tetragonal Pd3Al2 in I4/mmm, V_Pd (q = 0) (14-fold site), 25-atom cell | PBE | N(E) within ~0.4 eV of EF: 0.352 states/eV per atom
Heusler SnCo2Ti in Fm-3m, Sn_Ti (q = 0), 32-atom cell | PBEsol (remark: doubtful) | N(E) within ~0.4 eV of EF: 0.588 states/eV per atom | spin polarization ratio near the Fermi energy: -3.84 %
trigonal Ga2CO in P3m1, V_C (q = 0), 36-atom cell | PBE | N(E) within ~0.4 eV of EF: 0.044 states/eV per atom
hexagonal MoTaS2Se2 in P-6m2, P_S, 1 in 8 | PBE+D3(BJ) | N(E) within ~0.4 eV of EF: 0.441 states/eV per atom